| formula | case | functional | remark | by-product desorption energy [eV] |
|---|---|---|---|---|
| amorphous HfO2 with 6.7 OH per nm², carrying the product of Ru(dmbd)(CO)3 → Ru(dmbd)(CO)2* + CO | reaction Ru(dmbd)(CO)2* + H2 → Ru(dmbd)(CO)(H2)* + CO, 1.19 nm² cell | rev-vdW-DF2//r²SCAN+rVV10 | not checked against measurements; one patch of a glass that a learned potential made; the precursor's own reaction is doubtful | 0.24 |